Calculations on Tl<sub>3</sub>SeBr (C2/m, monoclinic) with r²SCAN+rVV10 yield an electron mass (along b) of 0.37 m_e, an electron mass (at 3° from c) of 0.40 m_e and an electron mass (at 3° from the normal to the bc plane) of 0.68 m_e.

With r²SCAN+rVV10, we obtain for Ca<sub>2</sub>RaAs<sub>2</sub> (P-3m1, trigonal) an electron mass (in the ab plane) of 0.53 m_e and an electron mass (along c) of 0.82 m_e.

With r²SCAN+rVV10, we obtain for K6MgS4 (P63mc) an electron mass (in the ab plane) of 0.46 m_e and an electron mass (along c) of 0.51 m_e.

With r²SCAN+rVV10, we obtain for ordered NaAlTe<sub>1.5</sub>S<sub>0.5</sub> (C2, monoclinic) an electron mass (at 8° from the normal to the bc plane) of 0.23 m_e, an electron mass (at 8° from c) of 0.31 m_e and an electron mass (along b) of 0.43 m_e.

Calculations on SnTcP<sub>2</sub>O<sub>8</sub> (C2/m, monoclinic) with r²SCAN yield an electron mass (along c) of 3.2 m_e, an electron mass (along b) of 5.2 m_e and an electron mass (along a) of 12 m_e.

With r²SCAN+U+rVV10, we obtain for MnOHBr (C2/m, monoclinic) an electron mass (at 10° from the normal to the ab plane) of 0.34 m_e and an electron mass (across that direction) of 0.33 m_e.

With r²SCAN+U, we obtain for FeCuLuBaO<sub>5</sub> (P4mm, tetragonal) an electron mass (in the ab plane) of 0.67 m_e.

Calculations on weberite calcium pyroantimonate with r²SCAN yield an electron mass (along b) of 0.33 m_e, an electron mass (along a) of 0.35 m_e and an electron mass (along c) of 0.38 m_e.

Calculations on Ti<sub>4</sub>FeBi<sub>6</sub>O<sub>18</sub> (Fmm2, orthorhombic) with r²SCAN+U yield an electron mass (along a) of 0.50 m_e and an electron mass (along c) of 0.66 m_e.

With r²SCAN+rVV10, we obtain for HfRb<sub>2</sub>Br<sub>4</sub>Cl<sub>2</sub> (C2/m, monoclinic) an electron mass (along b) of 1.0 m_e and an electron mass (along c) of 1.1 m_e.

Calculations on C10H10N2O2S (Cc) with r²SCAN+rVV10 yield an electron mass (at 16° from the normal to the bc plane) of 1.8 m_e, an electron mass (along b) of 4.2 m_e and an electron mass (at 16° from c) of 28 m_e.

Calculations on ScAuBa<sub>2</sub>O<sub>4</sub> (P4/mmm, tetragonal) with r²SCAN yield an electron mass (in the ab plane) of 0.75 m_e and an electron mass (along c) of 6.2 m_e.

Calculations on SrAg2ZrF8 (Pmmm) with r²SCAN yield an electron mass (along b) of 0.57 m_e, an electron mass (along c) of 0.70 m_e and an electron mass (along a) of 0.71 m_e.

Calculations on Nb<sub>2</sub>GdK<sub>3</sub>O<sub>8</sub> (P-3m1, trigonal) with r²SCAN yield an electron mass (in the ab plane) of 0.92 m_e and an electron mass (along c) of 2.0 m_e.

With r²SCAN, we obtain for TiMgN<sub>2</sub> (R-3m, rhombohedral) an electron mass (in the ab plane) of 0.45 m_e and an electron mass (along c) of 0.58 m_e.

With r²SCAN+U, we obtain for BaCoNd₂O₅ (Immm) an electron mass (along c) of 0.60 m_e, an electron mass (along b) of 0.92 m_e and an electron mass (along a) of 1.6 m_e.